Simulation summary

At the PBEsol on HSE06 geometries level, Mo on Si's site in diamond cubic Si (Fd-3m) (charge -1, spin 1/2, about D2d symmetry) shows a net unpaired spin on all molybdenum atoms combined of 0.84 electrons and a net unpaired spin on all silicon atoms combined of 0.16 electrons.